Formula; Symmetry; System; Theory; Remark; Result
isolated neutral H–Mn atom pair; -; lowest potential curve found, separated-atom asymptote set to zero; scalar-relativistic Hartree-Fock; not checked against measurements; "E_int at R = 0.25 Å 394.7 eV; E_int at R = 0.3 Å 263.3 eV; E_int at R = 0.35 Å 180.0 eV; E_int at R = 0.4 Å 126.0 eV; E_int at R = 0.45 Å 90.21 eV; E_int at R = 0.5 Å 66.03 eV"
H/Ge(100), coverage 7.8 H nm⁻², adsorbed on the clean p(2×2) buckled-dimer reconstruction; -; 1.28 nm^2 surface supercell; r2SCAN+rVV10; "a rebuilt layer, which a real surface needn't reach; from a provisional projection"; "mean ICOHP for H-Ge pairs where the added H binds to 1 Ge -6.04 eV; mean BO(H–Ge) by ICOBI, added H bonded to 1 Ge 0.94"
methylated amorphous SiO2 (a model of SiOCH), with 2.8 Si-CH3 and 1.4 OH per nm²; -; reaction O-H* + SiH3(NSi2H6) → O-SiH3* + disilazane, 1.45 nm² cell, gas at 10 Pa; transition-state theory on optB88-vdW//r2SCAN+rVV10; "r2SCAN+rVV10 missed its lab check on sticking probabilities; one patch of a glass that a learned potential made; the slab may have a lower form"; "activation energy of the reaction from the adsorbed state, from the local Arrhenius slope at 250 °C 0.91 eV; log10 of the first-order rate constant for reaction of the adsorbed species, in s⁻¹, at 250 °C 2.5; base-10 logarithm of the reverse rate coefficient in s⁻¹ at 250 °C -1.2; log10 of the reactive sticking probability at 250 °C -7.9"
gas-phase silyl-transfer TS leading from the reactants WO2Cl2 and SiH4 to the products WO2(SiH3)Cl and HCl; -; reaction path with spin multiplicity 1; ωB97X-D3(BJ); -; "d(H–Cl) of the forming bond 1.46 Å; Mayer bond order of the developing hydrogen–chlorine bond 0.54"
thermal-mode ALD Rh on Rh(211) (precursor: Rh(CH2CHCH2)3, co-reactant: NH3); -; doses: 10 Pa for 2 s then 100 Pa for 10 s, with 5 s purges; a mean-field microkinetic model on optB88-vdW//rev-vdW-DF2 (worse than guessing on published processes); "this model missed its lab check; every site acts as a step edge in the model; the precursor already loosens a ligand as it lands; the model has no sink for the precursor's carbon, so any that stays limits growth; no sign that the precursor is stable"; highest temperature of the ALD window, scanned from 50 to 400 °C 400 °C
(100) face of β-ZrF4; -; ligand transfer F* + Hhfac → hfac* + HF, which hands hfac to a top Zr atom (originally bonded to 6 F), 1.54 nm^2 surface supercell; transition-state theory on r2SCAN+rVV10; "this method missed its lab check on barriers; the products lie above the transition state"; "log10(k/s⁻¹) from the adsorbed state at 150 °C 6.5; log10(k/s⁻¹) from the adsorbed state at 250 °C 7.7; log10(k/s⁻¹) from the adsorbed state at 350 °C 8.5"
fluorinated α-Al2O3(0001), with 15.3 bridging F per nm²; -; "band of the skeletal bend at Al bonded to three F and three O (mixed with the symmetric Al-F stretch of F bonded to two Al; motion of the slab's own bonds; one mode per cell), 1.4 nm² cell"; r2SCAN+rVV10; "not checked against measurements; less sure, as it couples to atoms that were held"; infrared band strength per cell for out-of-plane polarisation 740 km/mol
the gas-phase reaction Hacac → CH3C(O)CHC(CH2)OH + H; -; Hacac: acetylacetone (enol); a collision-limit estimate on ωB97M(2)//PBE0-D3(BJ) with Lindemann falloff; not checked against measurements; log10 of the upper limit to the rate constant in s⁻¹ at 300 °C in 100 Pa of N2 -18.9
gaseous Ir(allyl)(CO)3; -; -; PBE0-D3(BJ); -; "dipole moment 2.29 D; HOMO eigenvalue -6.65 eV; theoretical HOMO–LUMO gap 5.58 eV; ZPVE 253.3 kJ mol⁻¹; standard entropy S° at 298 K 437 J/(mol K); calculated harmonic wavenumber of the strongest IR absorption band 2108 cm-1"
tetragonal (P42/nmc) ZrO2 with Y on 12.5% of the cation sites and compensating vacancies on 3.12% of the O sites; -; clamped to the polar phase's (111) plane at +2% biaxial strain, in its own lowest orientation, one quasi-random Zr28Y4O62 cell; r2SCAN+rVV10; "this method missed its lab check; the tetragonal cell is distorted, and is tetragonal only on average; linear only in small fields"; "orientationally averaged static dielectric constant, clamped cell 44.0; static relative permittivity perpendicular to the film plane, strain held fixed, 4-fold axis inclined about 55° to the normal 26.3; smallest eigenvalue of the static ε_r tensor at zero strain change 26.1; ε_2^S (static, ε_1^S ≤ ε_2^S ≤ ε_3^S, principal values) 40.8; largest eigenvalue of the static dielectric tensor at fixed strain 65.2"
wurtzite AlN; P63mc; N on Al's site, charge -2, spin 1, about Cs symmetry, nucleus: Al with 4 N at 1.86 to 1.92 Å, 2.89 Å from the atom with the most spin; r2SCAN on HSE06 geometries; -; "²⁷Al C_Q 7.89 MHz; ∫(ρ↑ − ρ↓) dV over the atom's Voronoi cell 0.033 electrons"
bare Au(111) slab; -; recoil ejection of Au from the surface, kick along the outward normal to the Au atom, which has 9 Au-Au bonds to the surface and is outermost, 0.87 nm² cell at 0 K; r²SCAN; this method missed its lab check on differences between elements' cohesive energies; energy to remove a neutral Au atom to infinity without relaxation 4.15 eV
AlCl3 adsorbate on a bare β-Ga2O3(010) slab; -; non-dissociative adsorption, θ = 0.73 nm⁻²; r2SCAN+rVV10; "not checked against measurements; counts from the monomer, though the vapour can be largely dimers; the surface is metastable, as it has a lower form; at best metastable, as a reacted form is lower in r2SCAN+rVV10"; adsorption energy (negative if bound) -3.64 eV
one Nb atom on free-standing graphene with a four-atom hole (one C and its three neighbours) whose 6 rim atoms each carry one H; -; where it lands, in a periodic sheet of 74 atoms; r2SCAN+rVV10; -; electron work function at the surface on the atom's side 3.92 eV
the aqueous cleavage of the Si-N bond of SiF3-N(SiH3)2 (a cluster model of silicon nitride) by HF with H3O⁺; -; 3 further explicit waters, etchant at 1 mol/L, its parts already together, associative path; r2SCAN-D4/SMD//B3LYP-D4; "this method missed its lab check; ωB97M-V's Si-N barriers are far below those from measured etch rates"; "maximum Gibbs energy rise from the reactants or any minimum to a later transition state at 25 °C 47.1 kJ mol⁻¹; decadic logarithm of the Eyring–Polanyi rate per bond in s⁻¹ at 25 °C with the pre-formed etchant complex at 1 mol dm⁻³ 4.5"
In-Ga-Zn oxide (amorphous, 2:1:1 metal atomic ratio); -; "O atom (bonded to 2 Ga and 2 Zn; 3.71 Å from the defect) at interstitial H (charge -1; as H on metal; nearest metals Zn at 1.7 Å, Zn at 1.8 Å, In at 2.1 Å, In at 3.1 Å and In at 3.3 Å)"; HSE06 on r2SCAN geometries; "such values missed their lab check; a learned potential made the glass; usually not the lowest form at this charge; the sign means little, as η is near 1"; ¹⁷O QCC (C_Q) -2.79 MHz
the gas-phase reaction Sn(OMe)4 → Sn(OMe)3 + OMe; -; -; CCSD(T)//PBE0-D3(BJ); not checked against measurements; bond dissociation enthalpy at 298 K 315.8 kJ mol⁻¹
gas-phase ligand exchange between WOF4 and BH3 to form WH(O)F3 and BH2F; -; -; ωB97M-V//ωB97X-D3(BJ); not checked against measurements; enthalpy change at 298 K from the separated reactants to the singlet activated complex of step 2 of 2 -35.8 kJ mol⁻¹
NH2/NH-terminated amorphous Si3N4 (4.3 NH2/nm², 4.3 NH/nm²); -; PH3 adsorbed, 1.16 nm² periodic slab, gas held at 10 Pa; transition-state theory on ωB97M-V//r2SCAN+rVV10; "not checked against measurements; one patch of a glass that a learned potential made; the slab has a lower form"; common logarithm of the fraction of sites occupied by the intact molecule at equilibrium at 250 °C, disregarding reactions -7.9
hydrogen-passivated Si(100)-2×1 surface with one hydrogen atom on each dimer atom; -; "etch step (*Si)2(*SiH)SiF + HF(g) → (*Si)(*SiH)SiF2 + *SiH (HF breaking the Si-Si back bond; biaxially strained by +2%), supercell cross-section 1.23 nm²"; rev-vdW-DF2//r2SCAN+rVV10; r2SCAN+rVV10 missed its lab check on barriers; "reaction barrier measured from the adsorbed initial state 1.47 eV; E_TS (relative to separated reactants) 1.10 eV; ΔE‡_rev 1.91 eV"
a-HfO2 slab with 6.7 surface OH per nm²; -; "reaction O-H* + HfCpCl3 → O-HfCl3* + CpH (HfCpCl3 = trichloro(cyclopentadienyl)hafnium) at a full inhibitor layer of (dimethylamino)trimethylsilane (bound by SiMe3(NMe2) + H* → SiC3H9* + C2H7N; 2.5 per nm²), simulation cell cross-section 1.19 nm²"; r2SCAN+rVV10; "not checked against measurements; one patch of a glass that a learned potential made"; "apparent activation energy relative to the separated reactants 0.93 eV; energy barrier with respect to the adsorbed state 1.69 eV; shift of the transition-state energy by the inhibitor, inhibited less uninhibited surface, each at its best site 2.17 eV; energy change of reaction from isolated reactants to adsorbed products -0.19 eV; overall reaction energy, separated reactants to separated products -0.22 eV"
rhodium aluminide; Pm-3m, no. 221; off-center substitutional F at the Rh site; r²SCAN; -; "relaxation volume in a 216-site supercell 1.0 Å3; shortest defect–Al distance 1.95 Å; displacement of the F defect atom from its site center 0.70 Å; Bader charge of the F defect atom -1.01 e"
gas-phase reaction GeMe3(iPr-amd) → GeMe3 + iPr-amd; -; iPr-amd: N,N'-diisopropylacetamidinato; a collision-limit estimate on CCSD(T)//PBE0-D3(BJ); not checked against measurements; "log10 of an upper bound on the high-pressure rate constant in s⁻¹ at 200 °C -15.1; log10 of an upper bound on the high-pressure rate constant in s⁻¹ at 300 °C -8.8; log10 of an upper bound on the high-pressure rate constant in s⁻¹ at 400 °C -4.4"
gas-phase EI fragmentation pathway Fe(CO)4 + e⁻ → [Fe(CO)3]⁺ + CO + 2e⁻; -; -; CCSD(T)//ωB97X-D3(BJ); "not checked against measurements; a large triples correction; a ground state's spin is unsure"; thermochemical threshold at 0 K 8.76 eV